Calculated properties

Task: estimate the r2SCAN result for tetragonal intermetallic Rh2TiIn (P4/mmm).
Answer: volume 16 Å³/atom